Simulation summary

1. Co2Pt2Cu3 in C2/m: r2SCAN unit-cell edge length a 11.10 Å, unit-cell parameter b 2.672 Å, c 6.454 Å, mass per unit volume 12.99 g/cc, nearest-neighbor distance averaged over all atoms 2.554 Å, β (conventional cell) 111.1 deg
2. PdNiSn in P-62m: MACE-MPA-0 (machine-learned potential) K_0 140 GPa
3. Mg5S4Te in I-4: HSE06 calculated smallest direct gap 3.889 eV, median optical transition energy 7.351 eV
4. Mn13Fe3 in Amm2: r2SCAN (remark: doubtful) volume 14.7 Å^3/atom